Computed values

Formula; Symmetry; Case; Theory; Remark; Result
α-AlF3(01-12) at its fivefold site; -; reaction Al* + 3 F* + 3 SiH4(g) → Al vacancy + AlH3(g) + 3 SiH3F(g) at a top Al atom (originally bonded to 5 F), 1.92 nm² cell; r²SCAN+rVV10; this method missed its lab check on which materials etch; overall reaction energy per atom removed 7.57 eV
3R-molybdenum disulphide; R3m; boron interstitial (B_i); r²SCAN+rVV10 with HSE06 band edges; "a lower state may be missing; a charge may not be stable"; highest stable charge 2 e
bare Ru(0001); -; "RuO4 adsorbed on a full inhibitor layer of acetic acid (bound by AcOH → C2H3O2* + ½ H2; 7.6 per nm²), 1.57 nm² cell, gas at 10 Pa"; transition-state theory on rev-vdW-DF2//r²SCAN+rVV10; "not checked against measurements; each molecule is taken to wait as the bound ion; the adsorbed precursor is ionized, so this holds only at about one per cell; with estimated vibrations"; log10 of the equilibrium fractional coverage by the intact molecule, ignoring reactions (250 °C) -2.2
amorphous-phase TiSi2O6; -; reaction Ti-O + H2O → Ti-OH + H-O of one molecule with one Ti-O bond, mean over 3 typical bonds; rev-vdW-DF2 on r²SCAN+rVV10 geometries; "barely checked against measurements; a learned potential made the glass; probably about 0.2 eV too low, to judge by coupled cluster on molecules; the search is unsure in glasses with a metal; at some sites the attacked bond doesn't fully break; at some sites a higher saddle may lie on the way"; transition-state energy (relative to the free gas and the empty glass) 0.49 eV
rhodium metal; Fm-3m; unsupported 0.76-nm-thick nanosheet with (100) faces, made, 4 atomic layers, with 6.9 O atoms/nm² adsorbed in an ordered layer on the top face, 300 K, current along [011]; RPBE on rescaled r²SCAN geometries; not checked against measurements; "ballistic conductance per width (Fermi level shifted by -0.2 eV) 13.6 G₀/nm; ballistic conductance per width (Fermi level shifted by -0.1 eV) 12.1 G₀/nm; ballistic conductance per width (Fermi level shifted by +0.1 eV) 13.4 G₀/nm; ballistic conductance per width (Fermi level shifted by +0.2 eV) 12.2 G₀/nm"
the Pd adatom on Pd-terminated Fe2P-type Pd2Si(10-11); -; ideal cut, lowest-energy termination; PBEsol; "the same calculation in r2SCAN missed its lab check on pure metals' adatoms; the crystal distorts easily, so it may depend on the cell; the path runs obliquely to this direction"; "migration barrier (along [010]) 1.14 eV; migration barrier (across [010]) 1.14 eV"
N2H4* on Mo(110) with C5H5 preadsorbed at 2.3 nm⁻²; -; 1.75 nm² cell; rev-vdW-DF2; -; "shortest bond from adsorbate N to surface Mo 2.30 Å; N-H bond length within the adsorbate 1.03 Å; N-N bond length within the adsorbate 1.46 Å"
organosilicate glass (SiCOH) with two methyl groups to three Si (modelled as Si27C18O45H54); -; reaction Si-O + NH3 → Si-NH2 + H-O of one molecule with one Si-O bond, at one 1.63 Å bond picked for a low product, with the attacked Si bonded to 3 O and 1 C, and the leaving O to 2 Si at an angle of 138° to the bond; rev-vdW-DF2 on r²SCAN+rVV10 geometries; "barely checked against measurements; the glass is a bond-switching model; probably about 0.2 eV too low, to judge by coupled cluster on molecules"; "transition-state energy (relative to the free gas and the empty glass) 0.87 eV; activation barrier (from the molecule's lowest state beside the bond) 0.52 eV"
gaseous CuC10H19N2 in the saturated vapor over solid Cu2(C10H19N2)2 (C10H19N2 has SMILES CC(C)(C)N=C1CCC(C)(C)[N-]1); -; molecular crystal, space group P21/c, 2 formula units per primitive cell; rev-vdW-DF2; "this method missed its lab check on differences between like compounds; melting and decomposition are ignored; this method overstates metal-organics' vapor pressures, on average over tenfold; a very soft mode may overstate the entropy and pressure; this functional's sublimation energies depend on the pseudopotentials"; mole fraction (at the temperature where the vapor pressure is 1 Torr) 3.9e-16
low quartz (silica); -; niobium atom occupying a silicon lattice site (Nb_Si), net spin 0 μB at charge +1 and 1 μB at charge 0; HSE06; -; "mass-weighted displacement ΔQ between the charge states (+1/0) 3.22 amu^½ Å; largest displacement of an atom between the charge states (+1/0) 0.33 Å"
clean Si(100)-p(2×2) with buckled dimers; -; "C atom (bonded to H, 2 C and Co; one of 4 alike) of intact adsorbed CoCp(CO)2, coverage 0.85 per nm²"; r²SCAN on r²SCAN+rVV10 geometries; partly dissociated, with a bond stretched by over 18%; "Bader charge of C (ground state) -0.04 e; range of the initial-state C 1s shifts over the like atoms (highest less lowest) 0.22 eV"
rutile-structured TiO2 with 2 gallium substituted for titanium and 1 missing oxygen atom per 8 formula units; -; lowest arrangement found, (101) film clamped to the lattice of MoO2, space group P1; r²SCAN+rVV10; "not checked against measurements; for one orientation of the dopants"; "share of O in the valence band edge 0.97; share of Ti in the conduction band edge 0.87; share of O in the conduction band edge 0.07; share of Ga in the conduction band edge 0.06"
unsupported 5-cation-layer (111) slab cleaved from ferroelectric o-HfO2 (Pca21); -; polar axis c, with 4 HF taken up on each face per 45 Å² cell; r²SCAN+rVV10; not checked against measurements; energy of the crystal that it was cut from relative to the bulk monoclinic (P21/c) phase 44.8 meV per cation
(-111) facet of monoclinic ZrO2 hydroxylated to 4.5 bridging OH sites per nm²; -; band of the O-H stretch of OH bonded to two Zr (4 modes per cell) at the reacting site before the step O-H* + MoO2Cl2 → O-MoO2Cl* + HCl, 1.3 nm² cell; r²SCAN+rVV10; such values missed their lab check in r2SCAN+rVV10; "harmonic wavenumber of the band's lowest mode 3745 cm-1; harmonic wavenumber of the band's highest mode 3777 cm-1"
C2H4 adsorbed on the amorphous Al2O3 surface carrying 7.2 OH per square nanometre; -; coverage 0.90 per nm², intact; RPBE-D3//r²SCAN+rVV10; "not checked against measurements; one small patch, and a learned potential made the glass; the surface is metastable, as it has a lower form"; adsorption energy (negative if bound) -0.44 eV
CoI* on Al/Co-terminated CoAl(110); -; -; rev-vdW-DF2; the program warned about an electronic state; "shortest bond from adsorbate Co to surface Co 2.20 Å; shortest bond from adsorbate Co to surface Al 2.54 Å; shortest bond from adsorbate I to surface Co 2.65 Å; shortest bond from adsorbate I to surface Al 3.10 Å; Co-I bond length within the adsorbate 3.05 Å"
Ag; Fm-3m; free-standing 0.62 nm thick (100) film, 3 atomic layers; r2SCAN; not checked against measurements; "excess energy over the bulk crystal (0 K) 0.357 eV/atom; excess energy per nominal surface area (0 K) 1.02 J/m²"
reaction [In(H2O)6]³⁺ + Cl⁻ ⇌ [InCl(H2O)5]²⁺ + H2O in aqueous solution; -; -; r²SCAN-D4/SMD//B3LYP-D4 with 12 explicit outer waters; "the same calculation in ωB97M-V/SMD missed its lab check; the method's mean absolute error on like measurements is 1.9 log units"; log10 of the binding constant at 25 °C 1.1
gas-phase ligand-exchange reaction WOF4 + AlH3 → WH(O)F3 + AlH2F; -; -; PW6B95-D3(BJ)//ωB97X-D3(BJ); not checked against measurements; transition-state enthalpy at 298 K (relative to the separated reactants, singlet path, step 2 of 2) -97.4 kJ/mol
MoCl5 adsorbed on the clean Ir(111) surface; -; coverage 0.98 per nm², intact; vdW-DF2; the same calculation in r2SCAN+rVV10 missed its lab check; adsorption energy (negative if bound) -2.21 eV
polar orthorhombic ZrO2 (space group 29) with cation-site Sc at 6.25% and compensating O vacancies on 1.56% of the O sublattice; -; (001) film at +1% biaxial strain, one quasi-random Zr30Sc2O63 cell, single domain, axis 1 the long one and 3 along the polarization as counted from fluorite; PBEsol; not checked against measurements; "elastic constant C11 309 GPa; elastic constant C22 356 GPa; elastic constant C33 349 GPa; elastic constant C23 116 GPa; elastic constant C13 96 GPa; elastic constant C12 114 GPa"
clean (0001) surface of ruthenium in comparison with amorphous TiO2 bearing 4.1 OH per square nanometer; -; "initial uptake of tricarbonyl(trimethylenemethane)ruthenium after the inhibitor butanal (100 Pa; a full layer wherever it stays), precursor at 10 Pa"; transition-state theory on r²SCAN+rVV10 (no better than guessing on published processes); "this method missed its lab check on sticking probabilities; first steps on ideal surfaces, not a film's selectivity; one patch of a glass that a learned potential made; the limits are for a further step that takes 1 s or no time; this approach missed its lab check on selectivity; uptake on Ru(0001) may be too high; uptake on TiO2 is rough"; "lower limit of log10 of the uptake rate on Ru(0001) over that on TiO2 (350 °C) -1.3; upper limit of log10 of the uptake rate on Ru(0001) over that on TiO2 (350 °C) 0.5"
low-density amorphous InGaZnO4 (5.53 g/cm³); -; Ga atom (bonded to 4 O at 1.83 to 1.88 Å), defect-free, quenched sample 4; r2SCAN; "such values missed their lab check; a learned potential made the glass"; "quadrupole coupling C_Q of ⁷¹Ga 10.1 MHz; field-gradient asymmetry η 0.23"
diffusion of the Ni self-interstitial along the (011) twin boundary in MnP-type NiSi; -; -; RPBE; "not checked against measurements; a path might leave an antisite behind"; "migration barrier in the easiest direction minus the bulk's -0.73 eV; migration barrier in the easiest direction minus the bulk's, plus the segregation energy -0.92 eV"